[MACE-MPA-0 (machine-learned potential)] Li2S2Se2SnZn (space group C2): Debye temperature derived from elastic moduli = 258.1 K
[r²SCAN] As3Cu2PSn2Y2 (space group Cm): atomic volume = 23 Å3/atom